Gd₃NOSe₂ [C2/m, #12], at 600 K; DFT-r2SCAN; median heat-carrier MFP 14 nm; thermal-conductivity-weighted median phonon group velocity 2.1 km/s; median τ_ph (heat carriers) 6.3 ps
AuO₂Rb [Cmcm, #63], at 300 K; DFT-r2SCAN; median heat-carrier MFP 11 nm; thermal-conductivity-weighted median phonon group velocity 3.2 km/s; median τ_ph (heat carriers) 2.7 ps